DFT results

Q: What does DFT (r2SCAN) give for a Ga atom (neighbours O at 1.81, 1.81, 1.94 and 1.99 Å; nearest metal Zn at 2.95 Å) in amorphous Ga-Zn-O with Ga:Zn = 1:1 (quenched structure 4, no defects) (remark: not checked against measurements; a learned potential made the glass)?
A: The initial-state Ga 1s binding-energy shift (relative to its element's mean in the defect-free film) is 0.41 eV.